First-principles data

With LAK on r²SCAN geometries, we obtain for an O atom (bonded to 1 In and 2 Zn at 1.91 to 2.07 Å) in amorphous InGaZnO4 (cooled at 270 K/ps) (defect-free, quenched sample 4) (remark: such values missed their lab check; a learned potential made the glass) a quadrupole coupling C_Q of ¹⁷O of 4.29 MHz. With LAK on r²SCAN geometries, we obtain for an O atom (bonded to 4 In; 3.50 Å from the defect) at interstitial H (charge +1; as a hydroxyl; nearest metals In at 2.7 Å, In at 2.7 Å, In at 2.7 Å, In at 2.8 Å and In at 2.9 Å) in amorphous In2O3 (remark: such values missed their lab check; a learned potential made the glass) a quadrupole coupling C_Q of ¹⁷O of 3.50 MHz. Calculations on an O atom (bonded to 1 In and 3 Zn; 3.32 Å from the defect) at an O vacancy (charge 0; the missing O was bonded to 2 In and 2 Zn; nearest metals In at 1.7 Å, Zn at 2.3 Å, In at 2.5 Å, Zn at 2.6 Å and Zn at 3.1 Å) in amorphous indium-zinc oxide (1:3 In:Zn) with HSE06 on r²SCAN geometries (remark: such values missed their lab check; a learned potential made the glass; it may ionize in a larger cell; includes a lasting rearrangement of the glass) yield a quadrupole coupling C_Q of ¹⁷O of -2.07 MHz.